DFT results

Formula & Symmetry & Theory & Remark & Energy of mixing from Ni4GeSi3 and Co4GeSi3 in the Pm structure [meV/atom] \\
\hline
Co2Ni2GeSi3 & Pm & LDA & doubtful: the cell and its end members may not have kept one structure & -17.07 \\